{"formula": "a-SiO₂ with 4.1 surface OH sites per nm²", "case": "band of the bend of OH bonded to Si (the lower in wavenumber of 2 such; 2 modes per cell) at the reacting site after the step O-H* + SiMe3(OEt) → O-SiMe2(OEt)* + CH4, 1.5 nm² cell", "xc": "r2SCAN+rVV10", "remark": "one small patch, and a learned potential made the glass; the product may have lower forms", "share of the named motion in the band [%]": 50}